Simulation summary

Task: estimate the PBE+D3(BJ) result for Cd$_\text{In}$ in InGa$_{3}$Se$_{3}$S (space group P3m1) (under +2% of biaxial strain in the (0001) plane (on the ordered crystal's own axes), 1 in 4) (remark: doubtful).
Answer: net spin moment of the cell 0.186 μB and largest spin moment on one atom 0.011 μB

Task: estimate the SCAN result for S$_\text{O}$ in O3-NaCrO$_{2}$ (1 in 14) (remark: not the ground state).
Answer: net spin moment of the cell 21 μB and largest spin moment on one atom 2.863 μB

Q: What does PBEsol+D3(BJ) give for the (11-20) surface of wurtzite AlAs (space group P63mc) (10.0 Å film) (remark: doubtful: it includes the strain energy of another functional's geometry)?
A: The surface energy is 1.02 J/m2.

Task: estimate the SCAN result for C$_\text{N}$ (next to 4 Nb and 2 Ta) in TaNbN$_{2}$ (space group Pmm2) (12.5% C) (remark: doubtful).
Answer: density of states within about 0.4 eV of the Fermi level 0.225 states/eV per atom